Simulation summary

The (110) surface of ZrTi3N4 [Pm-3m] (ending in half a plane of Ti2N2 over ZrTiN2) was studied in r2SCAN meta-GGA, where its mean of the two principal surface stresses (tension positive) equals 2.4 N/m.
the hexagonal ZrRhSn(10-10) surface [P-62c] (Zr termination above Zr and 2 Rh) was studied in r2SCAN meta-GGA, where its mean of the two principal surface stresses (tension positive) equals 2.2 N/m.
the tetragonal BaAl2Ge2(101) surface [I4/mmm] (Ge termination above Al) was studied in r2SCAN meta-GGA, where its mean of the two principal surface stresses (tension positive) equals 0.1 N/m.
the FeSi-type ruthenium monosilicide(110) surface [P213] (Si termination above RuSi) was studied in r2SCAN meta-GGA, where its mean of the two principal surface stresses (tension positive) equals 3.2 N/m.
Within r2SCAN+rVV10, the tetragonal CsPb2Cl5(102) surface [I4/mcm] (Pb termination above 2 Cl) is found to have a mean of the two principal surface stresses (tension positive) of 0.0 N/m.
Within r2SCAN meta-GGA, the cubic TaW(100) surface [Fd-3m] (TaW termination above TaW) is found to have a mean of the two principal surface stresses (tension positive) of 1.2 N/m.
the orthorhombic MnFeGa(100) surface [Pnma] (Mn termination above Fe) was studied in r2SCAN meta-GGA, where its mean of the two principal surface stresses (tension positive) equals 0.0 N/m.
The (110) surface of GdPtSb [F-43m] (ending in GdPtSb over GdPtSb) was studied in r2SCAN meta-GGA, where its mean of the two principal surface stresses (tension positive) equals 1.3 N/m.
Within r2SCAN meta-GGA, the orthorhombic La2NCl3(011) surface [Ibam] (La termination above Cl) is found to have a mean of the two principal surface stresses (tension positive) of -0.1 N/m.
the trigonal Ba6NiPd(10-10) surface [P-31c] (Ba4Pd termination above Ba4Ni2) was studied in r2SCAN meta-GGA, where its mean of the two principal surface stresses (tension positive) equals 0.1 N/m.
the tetragonal Sc4BBi2(001) surface [I4/mmm] (Sc termination above Bi) was studied in r2SCAN meta-GGA, where its mean of the two principal surface stresses (tension positive) equals 0.8 N/m.
Within r2SCAN meta-GGA, the tetragonal yttrium tetraboride(100) surface [P4/mbm] (YB termination above B) is found to have a mean of the two principal surface stresses (tension positive) of 1.1 N/m.
The (10-10) surface of Pd2Te3 [P-3m1] (ending in 3 Te over 4 Pd) was studied in r2SCAN+rVV10, where its mean of the two principal surface stresses (tension positive) equals 2.2 N/m.
the NiAs-type PtPb(10-10) surface (Pb termination above 2 Pt) was studied in r2SCAN meta-GGA, where its mean of the two principal surface stresses (tension positive) equals 0.9 N/m.
Within r2SCAN+rVV10, the (110) surface of Cd2TeSe [I-42d] (ending in Cd over TeSe) is found to have a mean of the two principal surface stresses (tension positive) of 0.3 N/m.
Within r2SCAN+rVV10, the orthorhombic Ba3Al2As4(011) surface [Pnma] (Ba termination above As) is found to have a mean of the two principal surface stresses (tension positive) of 0.3 N/m.
the tetragonal Nb5Ge3(110) surface (a half layer of Ge termination above 2 Nb) was studied in r2SCAN meta-GGA, where its mean of the two principal surface stresses (tension positive) equals 3.3 N/m.
the tetragonal Hf2Au(101) surface [I4/mmm] (a half layer of Au termination above Hf) was studied in r2SCAN meta-GGA, where its mean of the two principal surface stresses (tension positive) equals 2.1 N/m.
Within r2SCAN meta-GGA, the cubic Ti7MoN8(110) surface [Fm-3m] (a half layer of Ti4N4 termination above Ti3MoN4) is found to have a mean of the two principal surface stresses (tension positive) of 1.1 N/m.
the rhombohedral TlNdTe2(0001) surface [R-3m] (a half layer of Tl termination above Te) was studied in r2SCAN+rVV10 (remark: 4f levels left out), where its mean of the two principal surface stresses (tension positive) equals 0.2 N/m.
Within r2SCAN meta-GGA, the (101) surface of YRh3Si2 [Imma] (ending in half a plane of Rh over 2 Si) is found to have a mean of the two principal surface stresses (tension positive) of 1.7 N/m.
The (001) surface of HfPdSb [Pnma] (ending in Pd over Sb) was studied in r2SCAN meta-GGA, where its mean of the two principal surface stresses (tension positive) equals 1.5 N/m.
The (111) surface of Mg2RhPt [Fm-3m] (ending in half a plane of Rh over Mg) was studied in r2SCAN meta-GGA, where its mean of the two principal surface stresses (tension positive) equals 1.2 N/m.
Within r2SCAN+rVV10, the (100) surface of Ag2SnTe3 [Cmc21] (ending in AgTe over SnTe) is found to have a mean of the two principal surface stresses (tension positive) of 0.0 N/m.
Within r2SCAN meta-GGA, the orthorhombic CaMgAu(100) surface [Pnma] (Ca termination above Mg) is found to have a mean of the two principal surface stresses (tension positive) of 1.1 N/m.
Within r2SCAN meta-GGA, the (100) surface of KNa2P3O9 [P-1] (ending in O over KO2) is found to have a mean of the two principal surface stresses (tension positive) of 0.6 N/m.
Within r2SCAN meta-GGA, the tetragonal UGeS(100) surface [P4/nmm] (a half layer of UGeS termination above UGeS) is found to have a mean of the two principal surface stresses (tension positive) of 1.0 N/m.
the monoclinic tantalum diantimonide(001) surface [C2/m] (Sb termination above Ta) was studied in r2SCAN meta-GGA, where its mean of the two principal surface stresses (tension positive) equals 3.0 N/m.
Within r2SCAN+rVV10, the orthorhombic BiGe4Te5(011) surface [Immm] (a half layer of Te termination above Ge, Te and Ge) is found to have a mean of the two principal surface stresses (tension positive) of 0.1 N/m.
The (10-10) surface of wurtzite GaAs [P63mc] (ending in GaAs over GaAs) was studied in r2SCAN meta-GGA, where its mean of the two principal surface stresses (tension positive) equals 0.5 N/m.
the orthorhombic Sc2Mo3Si4(100) surface [Pnma] (a half layer of Sc termination above Si, Mo3Si2, Si, Si, Mo3Si2, Si, 4 Sc and Si) was studied in r2SCAN meta-GGA, where its mean of the two principal surface stresses (tension positive) equals 2.4 N/m.
the monoclinic sodium tellurite(001) surface [P21/c] (O (out of NaO2) termination above Te (out of TeO), O (out of TeO), NaO (out of NaO2), Na, Na, NaO2, TeO, TeO, NaO2 and Na) was studied in r2SCAN meta-GGA, where its mean of the two principal surface stresses (tension positive) equals 0.2 N/m.